According to DFT-PBE, Si6CGe5 in P3m1, no. 156 (at a pressure of 2 GPa) has a ΔV/V0 of -2.312 %.